Compound  Space group  System  Theory  Remark  Result
Sn2VTiS8  P2/m  -  MS-PBEl  doubtful: it includes the strain energy of another functional's geometry  formation energy -0.62 eV/atom
Hf4Mg2CN  P-3m1  -  HSE  -  density of states within about 0.2 eV of the Fermi level 0.314 states/eV per atom
Ti2HfAlN4  P2/m  -  GGA-PBEsol  -  density of states within about 0.2 eV of the Fermi level 0.371 states/eV per atom
PdV3N  Pm-3m  -  MACE-MPA-0 (machine-learned potential)  -  bulk modulus 213 GPa
PbMg2ZnSe4  Pm  -  r²SCAN  -  hole mass (harmonic mean over directions) 0.547 m_e
MgAg2MoSe4  I-4  -  HSE  not the ground state; doubtful  electron effective mass 0.63 m_e
Cu3Ag5  P4/mmm  -  SOGGA11  -  density of states within about 0.2 eV of the Fermi level 0.295 states/eV per atom
NbMoAs3  C2/m  -2.4% biaxial strain in the (100) plane  HSE  -  density of states within about 0.2 eV of the Fermi level 0.361 states/eV per atom
Al3Co3Nb2  P4mm  +0.75% uniaxial strain along [110]  r²SCAN  -  lattice constant a 3.827 Å; lattice constant c 7.472 Å; density 6.730 g/cm³; mean distance to the nearest neighbour 2.558 Å; shortest distance from Co to its first shell of neighbours 2.462 Å; longest distance from Co to its first shell of neighbours 2.749 Å
Zn6CoLa  P4/mmm  -  HSE  not the ground state; doubtful  magnetic moment 0.26 μB/atom
In2AuTi3  P4/mmm  -  HSE  doubtful: it includes the strain energy of another functional's geometry  formation energy -0.25 eV/atom
ordered WGe0.5Si1.5  Cm  -  PET-OMAD-S (machine-learned potential)  -  formation energy -0.33 eV/atom
ZrHf2GeO8  C2/m  -  r²SCAN  -  density 7.665 g/cm³; mean distance to the nearest neighbour 1.974 Å; lattice constant a 9.368 Å; lattice constant b 6.316 Å; lattice constant c 4.751 Å; β of the conventional cell 90.03 °
PdFePt2  Imm2  -  DFT-LDA  -  density of states within about 0.2 eV of the Fermi level 1.228 states/eV per atom; mean Fermi velocity 3.037 10⁵ m/s; spin polarisation near the Fermi level -10.53 %; largest spin moment on one atom 2.935 μB
Ga4Zn3PtSr2  P-4m2  -  PET-OMat-S (machine-learned potential)  -  formation energy -0.46 eV/atom
Pb3MgSe2Te2  Cmm2  -  PET-OMAD-S (machine-learned potential)  -  volume 30.3 Å³/atom